First-principles data

Within r2SCAN+rVV10, Br3 Te1 U1 in #13 is found to have a ΔEf of -1.30 eV per atom.
Within r2SCAN, V12Rh3Ir intermetallic in #47 is found to have a ΔEf of -0.41 eV per atom.
At5 K2 Na3 in #12 was studied in r2SCAN+rVV10, where its ΔEf equals -1.32 eV per atom.
the aluminum chromium chloride Al2CrCl8 in #29 was studied in r2SCAN+U+rVV10, where its ΔEf equals -1.64 eV per atom.
Within r2SCAN, C4 Cd1 N4 S4 Zn1 in #82 is found to have a ΔEf of 0.01 eV per atom.
Within r2SCAN, Mg2IrGa intermetallic in #194 is found to have a ΔEf of -0.51 eV per atom.
Ba3Pt2 intermetallic in #167 was studied in r2SCAN, where its ΔEf equals -0.75 eV per atom.
C6H22BiCl6N3O in #2 was studied in r2SCAN+rVV10, where its ΔEf equals -0.55 eV per atom.
Mn3GeCl8 in R-3m was studied in r2SCAN+U+rVV10, where its ΔEf equals -1.42 eV per atom.
Within r2SCAN, Cd1 F8 Ge1 Na2 in #65 is found to have a ΔEf of -2.76 eV per atom.
Within r2SCAN, the lanthanum chromium carbide La3CrC3 in #63 is found to have a ΔEf of -0.20 eV per atom.
the lanthanum molybdenum oxide La2MoO6 in #14 was studied in r2SCAN, where its ΔEf equals -3.09 eV per atom.
Zr5NiRu4 intermetallic in #123 was studied in r2SCAN, where its ΔEf equals -0.63 eV per atom.
CaPb2UO6 in P21/c was studied in r2SCAN, where its ΔEf equals -2.52 eV per atom.
BaMgRhGa2 intermetallic in #123 was studied in r2SCAN, where its ΔEf equals -0.54 eV per atom.
B1 N1 Ni1 Pa1 in #129 was studied in r2SCAN, where its ΔEf equals -1.12 eV per atom.
Within r2SCAN, Pr2Ni2Cd intermetallic in #127 is found to have a ΔEf of -0.30 eV per atom.
Ta6Cr5Fe intermetallic in #71 was studied in r2SCAN, where its ΔEf equals 0.05 eV per atom.
Within r2SCAN, Cm2AuP2O in C2/m is found to have a ΔEf of -1.76 eV per atom.
Sr2CaMg3 intermetallic in #123 was studied in r2SCAN, where its ΔEf equals -0.06 eV per atom.
Within r2SCAN, the lanthanum nickel silicide LaNi10Si2 in #71 is found to have a ΔEf of -0.32 eV per atom.
Within r2SCAN, the sodium copper zirconium selenide NaCuZrSe3 in #62 is found to have a ΔEf of -1.25 eV per atom.
SrCu2CdF8 in I-4 was studied in r2SCAN, where its ΔEf equals -2.53 eV per atom.
Br1 La3 N2 in #194 was studied in r2SCAN, where its ΔEf equals -1.64 eV per atom.